DFT results

We ran LDA on Nb2Ti2MoWCo2 [Pma2] (2 + 2 superlattice) and found that its density of states within about 0.4 eV of the Fermi level is 0.931 states/eV per atom. We ran GGA-PBEsol on Ag₂GaInZn₂ [Pm, No. 6] and found that its density of states within about 0.4 eV of the Fermi level is 0.312 states/eV per atom.